First-principles data

r2SCAN run on P63mc GaN containing 1.2×10²¹ cm⁻³ of Si_Ga substitutional defects (2.78% of Ga sites), periodic charge-neutral doping, pristine r2SCAN lattice constants, SOC not included (remark: the same calculation in HSE06 missed its lab check) finished: c-axis optical effective mass of the undoped host at the same electron density in the rigid-band approximation = 0.429 m_e, optical effective mass perpendicular to the c axis (undoped host, rigid bands, same electron concentration) = 0.482 m_e
LAK on r2SCAN geometries run on ZnO in the P63mc structure containing 8.8×10²⁰ silicon impurities per cubic centimeter on 2.08% of the zinc lattice positions, periodic charge-neutral doping, pristine r2SCAN lattice constants, SOC not included (remark: the same calculation in HSE06 missed its lab check) finished: c-axis optical effective mass of the undoped host at the same electron density in the rigid-band approximation = 0.508 m_e, optical effective mass perpendicular to the c axis (undoped host, rigid bands, same electron concentration) = 0.526 m_e